r²SCAN+U gives tetragonal lithium iron fluoride Li2FeF4 (space group I41/amd) a total magnetic moment per atom of 0.0 μB/atom.
HSEsol predicts that monoclinic cesium copper titanium selenide CsCu3TiSe4 (space group P21/m) has a formation energy per atom of -0.9 eV atom⁻¹.